Calculated properties

IrCuO3 (C2/m) by LDA (remark: doubtful: it includes the strain energy of another functional's geometry) -> heat of formation -0.93 eV atom⁻¹